At the DD-RSH-CAM level, K on Zn's site in zinc-blende ZnS [F-43m] (remark: a further charge may be stable; this method missed its lab check) shows a highest thermodynamically stable charge state of 1 e and a lowest stable defect charge state of -1 e. At the r2SCAN+rVV10//rev-vdW-DF2 level, CH3* on hfac-precovered Rh(211) (1.7 hfac/nm²) (1.78 nm² cell, hfac: hexafluoroacetylacetonate) (remark: the same calculation in rev-vdW-DF2 missed its lab check on clean surfaces; the layer has a lower arrangement that the search missed; the search may have missed a lower arrangement of the layer; the slab's lower magnetic state isn't used; the clean surface's cell may differ in width) shows a ΔE_ads relative to the clean surface (positive = weaker adsorption) of -0.04 eV. At the r2SCAN level, a substitutional palladium impurity at the zirconium site (PdZr) in ZrHfO4 [P-1] (an ordered alloy) (remark: the spin is unsure) shows an on-site magnetic moment of Pd in the -3 charge state, integrated over the PAW sphere of 0.74 Bohr magnetons. According to HSE06, the carbon-calcium pair (CO–CaHf) in monoclinic HfO2 [P21/c] (charge -1, spin 1/2, on the O site with 3 Hf at a mean 2.08 Å, about C1 symmetry, nucleus: Ca with 6 O at 2.20 to 2.41 Å, part of the defect, 2.93 Å from the atom with the most spin) (remark: the isotropic part lacks core polarization) has a smallest-magnitude principal value of the ⁴³Ca hyperfine tensor of 0.61 MHz, a principal ⁴³Ca hyperfine coupling of middle magnitude of 0.81 MHz and a principal ⁴³Ca hyperfine coupling largest in magnitude of 0.86 MHz. At the HSE06 on r2SCAN+rVV10 geometries level, monoclinic (P21/c) Hf0.5Zr0.5O2 with Mg on 6.25% of the cation sites and Ta on 12.5% of the cation sites (stress-free, one quasi-random Hf13Zr13Ta4Mg2O64 cell) (remark: not checked against measurements) shows a computed energy gap (counting any defect levels) of 5.11 eV. According to DD-r2SCAN, the beryllium-sulfur pair (BeIn–SP) in zinc-blende InP (in its lowest form at each charge) has an Ω_rel at q = 0 of -23.1 Å³, a slope of the defect formation energy versus biaxial strain in the (001) plane (tensile positive) for charge state 0 of 93 meV/%, a strain derivative of the defect formation energy for uniaxial stress along [110] (tensile strain positive), charge state 0, minimum over defect orientations of 42 meV/% and a strain derivative of the defect formation energy for uniaxial stress along [110] (tensile strain positive), charge state 0, maximum over defect orientations of 50 meV/%. According to HSE06, interstitial C near the interface of Al2O3 on 4H-SiC(0001) (4.4 Å into the 4H-SiC from interface 1, the Si face, (0001), of 4H-SiC against Al2O3, bonded to 1 C + 2 Si at charge +2, bonded to 1 C + 3 Si at charge -2) (remark: one site in one model; this method missed its lab check) has a +1/0 trap level above the valence band edge of amorphous Al2O3 of 3.14 eV, a thermodynamic transition level (+1/0), energy below the conduction band minimum of amorphous Al2O3 of 2.30 eV, a trap energy E_T − E_V for the 0/-1 transition, with E_V of 4H-SiC of 2.25 eV, a 0/-1 charge-transition level with respect to the 4H-SiC CBM, positive below it of 0.89 eV, a 0/-1 trap level above the valence band edge of amorphous Al2O3 of 3.77 eV and a thermodynamic transition level (0/-1), energy below the conduction band minimum of amorphous Al2O3 of 1.66 eV. According to PBE0-D3(BJ)/SMD//B3LYP-D4, HF cleavage of Si-C in SiF3-CH2NH2(aq), a cluster model of a low-κ film as made or after plasma (3 further explicit waters, etchant at 1 mol/L, associative path) (remark: this method missed its lab check) has a Gibbs free energy of association of the separated reactants into the reactant complex at 25 °C of -5.8 kJ mol⁻¹, a Gibbs energy of activation for TS1 measured from the separated reactants (Si-O formation and H transfer, 25 °C) of 13.9 kJ mol⁻¹, a G(first intermediate, adduct) − G(separated reactants) at 25 °C of -50.3 kJ mol⁻¹, a Gibbs free energy of TS2 (Si–F bond formation and 3 H transfers) relative to the separated reactants at 25 °C of -3.5 kJ mol⁻¹, a Gibbs free energy of the second intermediate (adduct) relative to the separated reactants at 25 °C of -46.4 kJ mol⁻¹ and a relative Gibbs free energy G_rel of TS3 versus separated reactants, Si-C bond breaking and H transfer, 25 °C of 50.3 kJ mol⁻¹. At the PBEsol on HSE06 geometries level, the magnesium-silicon pair (MgSi–SiC) in 4H-SiC (4H polytype, charge +1, spin 1/2, on the hexagonal site of Si and the quasi-cubic site of C, about Cs symmetry, nucleus: C with 4 Si at 1.86 to 1.90 Å, 3.44 Å from the atom with the most spin, mean of 2 alike) (remark: this charge is never the stable one) shows an isotropic ¹³C hyperfine coupling constant of 5.61 MHz, an axial component b of the carbon-13 hyperfine tensor (A∥ = a + 2b) of 2.37 MHz and a net unpaired spin inside the atomic Voronoi polyhedron of 0.021 electrons. At the DD-r2SCAN level, Tc on Si's site in α-quartz SiO2 [P3221] (net spin 3 μB at charge 0 and 4 μB at charge -1) (remark: other motions may carry the capture; such barriers missed their lab check, and real ones can be far lower) shows a Marcus-theory energy barrier to electron capture, initial charge 0 of 0.91 eV. At the r2SCAN level, carbon at an interstitial site (C(i)) in rhombohedral AlLaO3 [R-3c] (remark: the spin is unsure; a lower state may be missing) shows a no. of unpaired e⁻ (charge -2) of 0.0, an on-site magnetic moment of C in the +3 charge state, integrated over the PAW sphere of 0.34 Bohr magnetons, an on-site magnetic moment of C in the +1 charge state, integrated over the PAW sphere of 0.35 Bohr magnetons, an on-site magnetic moment of C in the 0 charge state, integrated over the PAW sphere of 0.66 Bohr magnetons and an on-site magnetic moment of C in the -1 charge state, integrated over the PAW sphere of 0.34 Bohr magnetons. At the ωB97M-V//ωB97X-D3(BJ) level, the vapor-phase conversion of Rh(CH2CHCH2)(CO)2 and Ga(CH3)3 into Rh(CH3)(CO)2 and Ga(CH2CHCH2)(CH3)2 by exchange of ligands (remark: not checked against measurements) shows an enthalpy change of the reaction at 298 K of 160.5 kJ mol⁻¹, a Gibbs free energy of the products relative to the reactants at 100 °C and 1 bar of 147.3 kJ mol⁻¹, a Gibbs free energy of the products relative to the reactants at 200 °C and 1 bar of 143.9 kJ mol⁻¹, a Gibbs free energy of the products relative to the reactants at 300 °C and 1 bar of 140.6 kJ mol⁻¹ and a Gibbs free energy of the products relative to the reactants at 400 °C and 1 bar of 137.3 kJ mol⁻¹. According to r2SCAN with half a core hole, an O atom (of a hydroxyl; neighbours Zn at 1.99 Å (which has 4 O), Zn at 2.00 Å (4 O), Zn at 2.15 Å (4 O); H at 0.987 Å; 0.99 Å from the defect) at interstitial H (charge +1; as a hydroxyl; nearest metals Zn at 2.3 Å, Zn at 2.5 Å, Zn at 2.5 Å, In at 2.6 Å and Zn at 2.7 Å) in amorphous In-Zn oxide (In:Zn = 1:2) (1 eV broadening, energy scale calibrated to ZnO's measured peak) (remark: not checked against measurements; a learned potential made the glass) has a σ_peak (O K-edge absorption, 1st of 3 peaks) of 0.82 Mb, an O K-edge absorption cross section at the 2nd of 3 peaks of 1.20 Mb and an absolute height of the 3rd of 3 oxygen K-edge absorption peaks of 0.60 Mb. At the optB88-vdW//rev-vdW-DF2 level, SiH4* scission to SiH3* + H* on Si-terminated CoSi2 (111) precovered by 3.4 C5H4Et (EtCp) nm⁻² (1.49 nm² cell) (remark: the same calculation in rev-vdW-DF2 missed its lab check on clean surfaces' barriers; the layer has a lower arrangement that the search missed; the barrier may be too high, as the path starts above the reactants' lowest state; DFT didn't follow the whole path) shows a barrier height from the adsorbed reactant to the transition state of 0.78 eV and a transition-state energy referenced to the vapor-phase reactant of 0.44 eV. At the LDA on r2SCAN+rVV10 geometries level, a polar orthorhombic Hf0.5Zr0.5O2(001) thin film (space group Pca2_1) with silicon-terminated CoSi2(001) top and bottom electrodes shorted together (8 cation planes thick, ordered alloy, fluorite-type CoSi2 strained to fit the film, abrupt single-domain model, polarization counted from cubic fluorite, with 1/2 H added for each outermost cation at its top interface, polarized toward the top interface) (remark: the same calculation in HSE06 missed its lab check; the electrode is strained by up to 5.1%) shows an n-type Schottky barrier with polarisation pointing away from the interface of 1.14 eV, an electron SBH at the interface on the head side of the polarization vector of 0.79 eV, a φ_Bp at the interface where P points from the electrode into the film of 2.82 eV and a hole barrier height for polarization directed toward the interface of 3.17 eV. According to r2SCAN on HSE06 geometries, Sb on N's site in wurtzite AlN [P63mc] (charge -1, spin 1/2, about Cs symmetry, nucleus: N with 4 Al at 1.86 to 1.93 Å, 1.93 Å from the atom with the most spin) (remark: in a test radical the isotropic part was over 25% off the all-electron value) has an isotropic hyperfine parameter A_iso of ¹⁴N of 26.7 MHz and a ¹⁴N anisotropic hyperfine constant b (A∥ = a + 2b) of 1.43 MHz. According to r2SCAN molecular dynamics, the recoil ejection of F from the surface of initially bare Mo(100), then modified (added F: 2.5 per nm²) (kick along the outward normal to the F atom, which has 2 F-Mo bonds to the surface and is outermost, 0.79 nm² cell at 0 K, one trajectory after a recoil of 5.9 eV) (remark: the fragment may still share charge with the slab where its flight was stopped) has a height of the F atom above its initial position at 7.17 fs of 0.54 angstrom, a height of the F atom above its initial position at 15.37 fs of 1.07 angstrom, a height of the F atom above its initial position at 23.37 fs of 1.51 angstrom, a height of the F atom above its initial position at 34.65 fs of 2.04 angstrom and a height of the F atom above its initial position at 47.72 fs of 2.58 angstrom. According to PBEsol, an adsorbed Ag monomer on Al(111) stretched biaxially by 1.5% (remark: not checked against measurements) has an adatom migration barrier for hopping in the most favorable direction of 0.061 eV and an activation barrier for atomic exchange between the adatom and the surface layer of 0.570 eV. At the rev-vdW-DF2 level, Al in place of one Ta atom 0.9 Å below the N-terminated ε-TaN(10-11) surface (remark: this method missed its lab check on pure metals) shows an Al-for-Ta substitution energy vs. solid aluminum and tantalum of 0.81 eV and an energy of the impurity at this site relative to the same kind of site 3.3 Å deep (negative means more stable here) of -0.82 eV. At the r2SCAN level, Zn migration by the interstitial mechanism in ZrC [Fm-3m] shows a Bader charge of Zn in the lowest-energy configuration of 0.42 e, a magnetic moment of Zn in the lowest-energy state of 0 Bohr magnetons, a ΔV_rel (ground state) of 17.3 Å³, a closest Zn-C contact in the lowest-energy structure of 2.05 angstrom and a closest Zn-Zr contact in the lowest-energy structure of 2.35 angstrom. According to optB88-vdW//rev-vdW-DF2, the elementary step CH3CH2I* → CH3CHI* + H* on CO-covered Ru(0001) with 9.8 preadsorbed CO per nm² (1.02 nm² cell) (remark: the same calculation in rev-vdW-DF2 missed its lab check on clean surfaces' barriers; any barrier to entering the layer is left out; further bonds break past the saddle) has a transition-state energy referenced to the vapor-phase reactant of -0.05 eV. According to transition-state theory with Eckart tunneling on PW6B95-D3(BJ)//ωB97X-D3(BJ) (ωB97X-V for some structures), the Ni(CH2CHCH2)(N(CH3)2) + SiH3CH2CHCH2 product channel of the gas-phase Ni(CH2CHCH2)2 + SiH3N(CH3)2 reaction (remark: not checked against measurements; another path may be far faster) has a log10 of the high-pressure-limit rate constant (cm³ molecule⁻¹ s⁻¹) at 100 °C of -33.7, a log10 of the high-pressure-limit rate constant (cm³ molecule⁻¹ s⁻¹) at 200 °C of -30.1, a log10 of the high-pressure-limit rate constant (cm³ molecule⁻¹ s⁻¹) at 300 °C of -27.7 and a log10 of the high-pressure-limit rate constant (cm³ molecule⁻¹ s⁻¹) at 400 °C of -25.9. At the HSE06 on r2SCAN+rVV10 geometries level, wz-AlN:Ca,Ti with 8.33% Ca and 8.33% Ti as percentages of all cation sites ((0001) film at +2% biaxial strain, one quasi-random Al40Ca4Ti4N48 cell, uniform polarization reversal through the layered hexagonal structure) (remark: not checked against measurements) shows an activation barrier for ferroelectric switching of 232.0 meV per formula unit. According to r2SCAN, an O atom (bonded to 3 Ga; 3.93 Å from the defect) at interstitial H (charge -1; as H on metal; nearest metals Ga at 1.5 Å, Ga at 2.5 Å, Ga at 2.8 Å, Ga at 2.9 Å and Ga at 2.9 Å) in amorphous gallium zinc oxide with an atomic Ga:Zn ratio of 5:1 (remark: such values missed their lab check; a learned potential made the glass; usually not the lowest form at this charge; includes a lasting rearrangement of the glass) has a ¹⁷O quadrupolar coupling constant C_Q of 5.30 MHz and a quadrupolar asymmetry parameter η_Q of 0.40. According to HISS, the boron-carbon pair (B(Si)–C(i)) in Si-I (net spin 0 μB at charge +1 and 1 μB at charge 0) (remark: from an extrapolated curve; such values missed their lab check) has a relaxation energy in charge state 0, from the equilibrium geometry of charge state +1 of 1.89 eV. According to transition-state theory on RPBE//r2SCAN+rVV10, the etch step *Al + *OH + HF(g) + H2O(g) → *Al-F + H2O(g) + H2O(g) (HF turning OH into H2O, with H2O as the proton's relay) on hydroxylated α-Al2O3(0001) surface (15.3 bridging OH/nm²) (1.37 nm² cell) (remark: not checked against measurements; a lower path may exist; a surface atom is also pulled from its site) has a log10 k (k in s⁻¹) at 25 °C, starting from the adsorbed state of -19.2, a log10 k (k in s⁻¹) at 250 °C, starting from the adsorbed state of -5.8 and a log10 k (k in s⁻¹) at 600 °C, starting from the adsorbed state of 1.3. At the CCSD(T)//ωB97X-D3(BJ) level, MoO2F2 + Si2Cl6 → MoO2(SiCl3)F + SiCl3F (silylation, gas phase) (remark: not checked against measurements; a species has a lower, rearranged form) shows an enthalpy change of the reaction at 298 K of -37.3 kJ mol⁻¹. At the r2SCAN level, a Ga atom (bonded to 5 O; 3.26 Å from the defect) at interstitial H (charge +1; as a hydroxyl; nearest metals Ga at 2.5 Å, Ga at 2.5 Å, Ga at 2.6 Å, Ga at 2.8 Å and Ga at 2.8 Å) in amorphous-phase Ga2O3 (remark: not checked against measurements; a learned potential made the glass; without the cell's charged background, about 0.2 eV higher per unit of positive charge; with the core hole its sign may differ) shows an initial-state Ga 1s binding energy relative to the average for gallium in the defect-free film of -0.03 eV and a Ga 1s binding energy shift without final-state effects, relative to the same atom in the absence of the defect of 0.01 eV. At the r2SCAN molecular dynamics level, one impact of a neutral 25 eV H atom on self-supported h-BN sheet one atomic layer thick (incident along the normal, aimed at a point 0.1 Å from the highest B atom, on a line that passes 0.10 Å from B at the top and 1.38 Å from N at the top, slab at 0 K, depths below the host's highest atom, negative above it) (remark: one trajectory, not a mean) shows a ΔE_pot at 5.7 fs of 1.10 eV, a ΔE_pot at 6.7 fs of 0.80 eV, a ΔE_pot at 7.8 fs of 1.21 eV, a ΔE_pot at 49.2 fs of 2.21 eV and a ΔE_pot at 131.7 fs of 2.85 eV. At the DD-PBE0 level, nitrogen substituting for oxygen in amorphous indium gallium zinc oxide (In:Ga:Zn = 5:1:3) (at an O site originally bonded to Zn at 1.91 Å, Zn at 1.99 Å, In at 2.25 Å) (remark: a learned potential made the glass; not checked against measurements, and a related check on crystals missed; a single hole may be bound too weakly; one site in one model) shows a defect correlation energy U_eff of -0.70 eV. At the r2SCAN+rVV10 level, Zn/Zr co-substituted AlN in the layered hexagonal phase, kept flat, with cation-site fractions of 16.7% and 16.7%, respectively (clamped to the wurtzite phase's (0001) plane at +3% biaxial strain, one quasi-random Al32Zn8Zr8N48 cell) shows an effective number of nearest neighbors of N of 3.9 and a mean bond length at N sites of 1.949 angstrom. According to r2SCAN, a Si dangling bond (backed by three O) with Sb in place of the Si near the interface of SiO2 on Si0.75Ge0.25(001) strained to Si (3.6 Å into the amorphous SiO2 from interface 2) (remark: one site in one model; shallow levels aren't counted) has a charge state stable throughout the band gap of Si0.75Ge0.25 of 0.00 e.